DFT results

amorphous Ga-Zn oxide (Ga:Zn = 5:1), O atom (bonded to 3 Ga at 1.80 to 1.93 Å), defect-free, quenched sample 4 | HSE06 on r²SCAN geometries (remark: such values missed their lab check; a learned potential made the glass) | C_Q(¹⁷O): 6.26 MHz
amorphous In-Ga-Zn oxide (In:Ga:Zn = 2:1:3), O atom (bonded to 4 Zn; 3.55 Å from the defect) at an O vacancy (charge 0; the missing O was bonded to 3 In and 1 Zn; nearest metals In at 2.2 Å, In at 2.3 Å, Zn at 2.4 Å, Zn at 3.2 Å and Zn at 3.2 Å) | HSE06 on r²SCAN geometries (remark: such values missed their lab check; a learned potential made the glass; it may ionize in a larger cell; includes a lasting rearrangement of the glass) | C_Q(¹⁷O): 1.83 MHz
amorphous In-Zn oxide (In:Zn = 2:1), O atom (bonded to 4 In; 3.89 Å from the defect) at an O vacancy holding one H (charge +1; as H on metal; the missing O was bonded to 4 In; nearest metals In at 2.1 Å, In at 2.2 Å, In at 2.4 Å, In at 2.8 Å and Zn at 3.7 Å) | HSE06 on r²SCAN geometries (remark: such values missed their lab check; a learned potential made the glass; the structure isn't a minimum in HSE06) | C_Q(¹⁷O): 3.30 MHz
a-InGaO (In:Ga = 1:5), O atom (bonded to 3 Ga; to 1 In and 3 Ga without the defect; 3.93 Å from the defect) at an O vacancy (charge 0; the missing O was bonded to 1 In and 2 Ga; nearest metals In at 1.4 Å, Ga at 1.5 Å, Ga at 2.5 Å, In at 3.4 Å and Ga at 3.6 Å) | r2SCAN (remark: such values missed their lab check; a learned potential made the glass) | C_Q(¹⁷O): 5.67 MHz | EFG asymmetry parameter η: 0.16
amorphous In-Zn oxide (In:Zn = 1:1), O atom (bonded to 3 In and 1 Zn; 3.25 Å from the defect) at interstitial H (charge -1; as a hydroxyl; nearest metals In at 2.6 Å, Zn at 2.6 Å, In at 2.6 Å, In at 2.9 Å and Zn at 2.9 Å) | r2SCAN (remark: such values missed their lab check; a learned potential made the glass; metals trap two of the electrons, and in HSE06 such forms are almost never as stable as charge +1; includes a lasting rearrangement of the glass) | C_Q(¹⁷O): 3.24 MHz | EFG asymmetry parameter η: 0.09
amorphous 1:4:1 indium-gallium-zinc oxide, O atom (bonded to 1 In and 2 Ga at 1.87 to 2.10 Å), pristine, quenched model 6 | r2SCAN (remark: such values missed their lab check; a learned potential made the glass) | C_Q(¹⁷O): 6.68 MHz | EFG asymmetry parameter η: 0.20
a-InZnO (In:Zn = 1:3), O atom (bonded to 4 Zn; 2.98 Å from the defect) at an O vacancy (charge +2; the missing O was bonded to 1 In and 3 Zn; nearest metals Zn at 2.4 Å, In at 2.4 Å, Zn at 2.5 Å, Zn at 2.7 Å and Zn at 2.9 Å) | r2SCAN (remark: such values missed their lab check; a learned potential made the glass) | C_Q(¹⁷O): -1.80 MHz | EFG asymmetry parameter η: 0.78
amorphous In-Ga-Zn oxide (In:Ga:Zn = 4:1:1), O atom (bonded to 3 In at 2.08 to 2.13 Å), defect-free, quenched sample 7 | HSE06 on r²SCAN geometries (remark: such values missed their lab check; a learned potential made the glass) | C_Q(¹⁷O): 6.20 MHz